Simulation summary

According to r²SCAN, KNpO2(NO3)3 in C2/c, No. 15 has an electron effective mass for density of states calculations of 27 m_0, a conduction band effective density of states N_c at 300 K of 3.6e+21 cm⁻³, an energy separation to the next conduction band of the same spin of 0.00 eV, an exchange splitting between the conduction band minima of the two spin channels of 0.50 eV, a m*_DOS,h of 27 m_0 and an effective valence band density of states (300 K) of 3.5e+21 cm⁻³.
At the r²SCAN level, potassium bismuthate (KBiO3) in Pn-3, No. 201 shows an electron effective mass for density of states calculations of 0.41 m_0, a conduction band effective density of states N_c at 300 K of 6.5e+18 cm⁻³, a gap to the next-higher conduction band of 1.14 eV, a m_h of 7.7 m_0, a m*_DOS,h of 4.6 m_0 and an effective valence band density of states (300 K) of 2.5e+20 cm⁻³.
At the r²SCAN level, SrPt4P6 in C2/c, No. 15 shows an electron effective mass for density of states calculations of 0.55 m_0, a conduction band effective density of states N_c at 300 K of 1e+19 cm⁻³, a gap to the next-higher conduction band of 0.95 eV, a m_h of 0.50 m_0, a m*_DOS,h of 1.8 m_0 and an effective valence band density of states (300 K) of 5.9e+19 cm⁻³.
At the r²SCAN level, Ba3TiNb4O15 in Pc, No. 7 shows an electron effective mass for density of states calculations of 3.0 m_0, a conduction band effective density of states N_c at 300 K of 1.3e+20 cm⁻³, a gap to the next-higher conduction band of 0.00 eV, a m_h of 3.5 m_0, a m*_DOS,h of 6.7 m_0 and an effective valence band density of states (300 K) of 4.3e+20 cm⁻³.
According to r²SCAN, Pb2ZrTiO6 in P4mm has an electron effective mass for density of states calculations of 3.2 m_0, a conduction band effective density of states N_c at 300 K of 1.4e+20 cm⁻³, a gap to the next-higher conduction band of 0.11 eV, a m_h of 0.61 m_0, a m*_DOS,h of 1.0 m_0 and an effective valence band density of states (300 K) of 2.7e+19 cm⁻³.
According to r2SCAN+rVV10, RbTl2YCl6 in R3, No. 146 has an electron effective mass for density of states calculations of 2.9 m_0, a conduction band effective density of states N_c at 300 K of 1.2e+20 cm⁻³, a gap to the next-higher conduction band of 0.23 eV, a m_h of 4.5 m_0, a m*_DOS,h of 4.6 m_0 and an effective valence band density of states (300 K) of 2.5e+20 cm⁻³.
At the r²SCAN level, Gd2MoO3(SeO3)3 in P-1, No. 2 shows an electron effective mass for density of states calculations of 10 m_0, a conduction band effective density of states N_c at 300 K of 8.3e+20 cm⁻³, an energy separation to the next conduction band of the same spin of 0.01 eV, a m_h of 5.4 m_0, a m*_DOS,h of 5.7 m_0 and an effective valence band density of states (300 K) of 3.4e+20 cm⁻³.
At the r²SCAN level, Cs2RbGdF6 in Fm-3m, No. 225 shows an electron effective mass for density of states calculations of 0.34 m_0, a conduction band effective density of states N_c at 300 K of 5e+18 cm⁻³, an energy separation to the next conduction band of the same spin of 0.15 eV, an exchange splitting between the conduction band minima of the two spin channels of 0.06 eV, a m_h of 7.3 m_0 and a m*_DOS,h of 27 m_0.
At the r2SCAN+rVV10 level, Rb5CuO2Te in P4/mmm, No. 123 shows an electron effective mass for density of states calculations of 0.93 m_0, a conduction band effective density of states N_c at 300 K of 2.2e+19 cm⁻³, a gap to the next-higher conduction band of 1.33 eV, a m_h of 3.9 m_0, a m*_DOS,h of 9.2 m_0 and an effective valence band density of states (300 K) of 7.1e+20 cm⁻³.
According to r2SCAN+rVV10, C10H4N2S2 in P-1, No. 2 has an electron effective mass for density of states calculations of 3.1 m_0, a conduction band effective density of states N_c at 300 K of 1.4e+20 cm⁻³, a gap to the next-higher conduction band of 1.29 eV, a m_h of 2.1 m_0, a m*_DOS,h of 2.6 m_0 and an effective valence band density of states (300 K) of 1e+20 cm⁻³.
According to r2SCAN+rVV10, Ba3GdLuS6 in R-3c, No. 167 has an electron effective mass for density of states calculations of 3.2 m_0, a conduction band effective density of states N_c at 300 K of 1.4e+20 cm⁻³, an energy separation to the next conduction band of the same spin of 0.31 eV, an exchange splitting between the conduction band minima of the two spin channels of 0.24 eV, a m_h of 2.2 m_0 and a m*_DOS,h of 2.3 m_0.
According to r²SCAN, TlAlGeO4 in P31c has an electron effective mass for density of states calculations of 1.7 m_0, a conduction band effective density of states N_c at 300 K of 5.4e+19 cm⁻³, a gap to the next-higher conduction band of 1.02 eV, a m_h of 2.5 m_0, a m*_DOS,h of 4.6 m_0 and an effective valence band density of states (300 K) of 2.5e+20 cm⁻³.